DFT results

Formula	Symmetry	Case	Theory	Distance from the Ce atom to its nearest neighbour, P (charge 0) [Å]	Displacement of the Ce atom from the lattice site (charge 0) [Å]
InAlP2	P-4m2	Ce on Al's site	HSE06	2.75	0.03